Computed values

Q: What does PBEsol give for HgMgSeTe (R3m, no. 160) (ε = -4.5% along [1-100], all other strain components zero)?
A: The E(ε) − E(0) is 13.68 meV per atom and the σ (uniaxial, tension positive) is -3.215 GPa.

Q: What does PET-MAD-S 1.6 (machine-learned potential) give for AgInSn (Cm, no. 8) ((010)-plane biaxial strain: -2%) (remark: doubtful)?
A: The E(ε) − E(0) is 4.285 meV per atom and the mean biaxial stress (tension positive) is -1.591 GPa.

Task: estimate the PBEsol result for ordered Al1.5Ga0.5S3 (R3, no. 146) (uniaxial strain ε = +0.75% along [0001]).
Answer: E(ε) − E(0) 0.383 meV per atom and σ (uniaxial, tension positive) 1.133 GPa

Task: estimate the PBE+D3(BJ) result for NbS2Se6W3 (Cm, no. 8) ((001)-plane biaxial strain: +1.6%).
Answer: E(ε) − E(0) 3.879 meV per atom and mean biaxial stress (tension positive) 1.924 GPa

Q: What does PBE give for ordered Sn0.25Ge0.5Si0.25 (Cm, no. 8) (uniaxial strain ε = +1.5% along [100])?
A: The E(ε) − E(0) is 1.890 meV per atom and the σ (uniaxial, tension positive) is 1.591 GPa.

Task: estimate the GFN1-xTB (tight binding) result for CoNi2PtSi4 (Pm, no. 6) ((010)-plane biaxial strain: -1%) (remark: doubtful: it relaxed to a cell whose proportions differ from the given one's by over 8%).
Answer: E(ε) − E(0) 1.161 meV per atom and mean biaxial stress (tension positive) -1.410 GPa

Q: What does r2SCAN+D3(BJ) give for NbMoS4 (P-3m1) (+1.6% biaxial strain in the (0001) plane)?
A: The E(ε) − E(0) is 7.565 meV per atom and the mean biaxial stress (tension positive) is 4.091 GPa.

Q: What does CHGNet 0.3.0+D3(BJ) (machine-learned potential) give for diindium trioxide (In2O3) (Pbcn, no. 60) (ε = -3.6% along [001], all other strain components zero)?
A: The E(ε) − E(0) is 12.45 meV per atom and the σ (uniaxial, tension positive) is -9.236 GPa.

Q: What does r2SCAN+D3(BJ) give for ordered ZrSe1.5Te0.5 (Cm, no. 8) (+1% biaxial strain in (100), no Poisson relaxation)?
A: The E(ε) − E(0) is 1.947 meV per atom and the mean biaxial stress (tension positive) is 1.209 GPa.

Task: estimate the Stillinger-Weber (force field) result for 8H-zinc monosulfide ((0001)-plane biaxial strain: +1%).
Answer: E(ε) − E(0) 1.154 meV per atom and mean biaxial stress (tension positive) 0.923 GPa

Q: What does PET-OMAD-S (machine-learned potential) give for cubic strontium titanium trioxide ((110)-plane biaxial strain: +1.6%)?
A: The E(ε) − E(0) is 6.551 meV per atom and the mean biaxial stress (tension positive) is 5.428 GPa.

Task: estimate the PET-MAD-S 1.6+D3(BJ) (machine-learned potential) result for monoclinic ZrO2 (P21/c) (-4.5% biaxial strain in the (001) plane).
Answer: E(ε) − E(0) 58.67 meV per atom and mean biaxial stress (tension positive) -18.23 GPa